First-principles data

## N-covered Ir(111) at a coverage of 5.2 N atoms/nm², starting from the clean surface, surface unit cell of 0.76 nm²
r²SCAN+rVV10 results
remark: from a provisional projection
mean ICOHP of the intact Ir–Ir back bonds before modification, for surface Ir bonded to 1 N of the added atoms: -1.53 eV
mean ICOHP of the intact Ir–Ir back bonds after modification, for surface Ir bonded to 1 added N: -1.33 eV